Ca-Si codoped zincblende GaN with 8.33% and 8.33% of the cations replaced, respectively, stress-free, one quasi-random Ga40Ca4Si4N48 cell | r²SCAN (remark: not checked against measurements) | energy relative to the wurtzite phase -3.6 meV per formula unit
aqueous reaction of H2O2 with Ge(OH)3-GeH3 (a model cluster for germanium) that oxidizes the Ge–Ge bond, 3 further explicit waters, etchant at 1 mol/L, multistep oxidation | LC-ωPBE-D3(BJ)/SMD//B3LYP-D4 (remark: this method missed its lab check) | Gibbs energy of the reactant complex relative to the separated reactants (25 °C) 23.1 kJ/mol | Gibbs energy of the intermediate relative to the separated reactants (adduct, 25 °C) 89.6 kJ/mol | Gibbs energy of the second transition state relative to the separated reactants (Ge-O forms, Ge-Ge breaks and O-O breaks, 25 °C) 147.6 kJ/mol | Gibbs energy of the product complex relative to the separated reactants (25 °C) -346.1 kJ/mol
heavily selenium-doped β-Ga2O3 (C2/m) with dopants occupying 2.78% of the oxygen sites (1.6×10²¹ atoms/cm³), periodic array of neutral dopants, site beside 3 Ga (1 of them tetrahedral), at the undoped r2SCAN lattice, no spin-orbit coupling | TASK on r2SCAN geometries (remark: not checked against measurements) | shift of the valence band edge on doping (aligned at the host's cores) -0.125 eV | spectral weight kept by the valence band edge 72 % | share of the valence band edge on Se 2.0 % | shift of the conduction band edge on doping (aligned at the host's cores) 0.127 eV | spectral weight kept by the conduction band edge 96 % | share of the conduction band edge on Se 1.6 %
α-cristobalite SiO2(101) with 4.9 Q3 silanols (single Si-OH) per nm², reaction O-H* + CoCp2 → O-Co(C5H5)* + CpH (first ligand exchange), 1.63 nm² cell | r2SCAN+rVV10 (remark: its electronic state is in doubt) | zero-point correction to the reaction energy (from the separated reactants to the separated products) -0.04 eV